Simulation summary

r²SCAN gives rhombohedral Ga2Al3P2Sb3 in R3m an a of 4.152 angstrom, a cell length c of 51.15 angstrom, a mass density of 4.225 g/cm^3 and a mean nearest-neighbour distance of 2.485 angstrom.